Simulation summary

## θ-Al2O3 (#12), neutral O monovacancy (site 1 of 3), O-rich case, periodic cell with 30 atoms
PBEsol results
defect formation enthalpy ΔH_f: 6.26 eV